Calculated properties

| Crystal | Symmetry | Method | Formation energy from the elements [eV/atom] |
|---|---|---|---|
| LiSiB6 | Cmce, No. 64 | DFT (r2SCAN) | -0.2 |